Simulation summary

CrZrSe₄ (space group P2/m) by vdW-DF-C09 (remark: doubtful: it includes the strain energy of another functional's geometry) -> formation energy from the elements -0.89 eV atom⁻¹
Ga₃InAsP₃ (space group Amm2) by PET-OMat-S (machine-learned potential) -> arithmetic mean of the Voigt and Reuss shear moduli 38.68 GPa, Hill Young's modulus E_H 96.93 GPa, Poisson's ratio (Hill) 0.253, calculated Vickers hardness (empirical relation) 5.841 GPa, polycrystalline P-wave velocity 5.131 km/s, transverse acoustic velocity v_T in polycrystalline form 2.951 km/s
MoClI₃ (space group P6₃mc) by r2SCAN+D3(BJ) -> hole effective mass m_h* harmonically averaged over directions 2.500 m₀, highest spin moment of any atom 1.591 μ_B
Mg2SiGeO6 (space group C2/m) by r2SCAN meta-GGA -> cell volume per atom 8.6 Å³/atom
dolomite-type MgCdC2O6 (space group R-3), -4.5% uniaxial strain along [11-20] by HSE06 hybrid DFT (remark: doubtful) -> hole effective mass m_h* harmonically averaged over directions 2.486 m₀
Bi₂CuO₆ (space group C2) by MACE-MPA-0 (machine-learned potential) (remark: without LO-TO splitting) -> maximum zone-center phonon frequency (no LO-TO splitting) 538 cm^-1
alpha-tin(II) selenide (space group Pnma), +2.4% shear strain between [100] and [010] by rev-vdW-DF2 -> hole effective mass m_h* harmonically averaged over directions 0.258 m₀, median optical transition energy 2.418 eV, total energy per atom referenced to zero strain 0.547 meV per atom, shear component of the stress tensor 0.268 GPa [experiment: unstrained SnSe (orthorhombic, distorted NaCl, Pnma): hole mass = 0.15 m_e]
SnZnPt₂Ca (space group P4/nmm) by PET-OMat-S (machine-learned potential) -> bulk modulus B_0 88 GPa